First-principles data

* Ni3Ge2 in P-6m2, (11-20) surface, 3.9 Å film: PBEsol surface energy γ 1.5 J m-2
* cubic GeNiSi in F-43m, #216, (110) surface, 5.9 Å thick film: PBE surface energy γ 1.0 J m-2
* InBP2 in R3m, (11-20) surface, 3.6 Å film: PBEsol surface energy γ 0.3 J m-2
* WIrO4 in P21/c, (001) surface, 10.4 Å film: LDA (remark: doubtful: it includes the strain energy of another functional's geometry) surface energy γ 1.4 J m-2
* rhombohedral Ga3Al2P2As3 in R3m, #160, (11-20) surface, 4.0 Å thick film: PBE surface energy γ 0.5 J m-2
* wurtzite indium monoarsenide, (10-10) surface, 11.1 Å thick film: PBEsol surface energy γ 0.5 J m-2; vs expt.: InAs (F-43m): surface energy = 0.43 J/m² (single crystal, (110) face, indentation)
* zinc-blende GaN in F-43m, (110) surface, 6.4 Å film: PBEsol+D3 (remark: doubtful: it includes the strain energy of another functional's geometry) surface energy γ 2.3 J m-2
* rock-salt yttrium monosulphide in Fm-3m, #225, (001) surface, 10.9 Å thick film: LDA (remark: doubtful: it includes the strain energy of another functional's geometry) surface energy γ 0.9 J m-2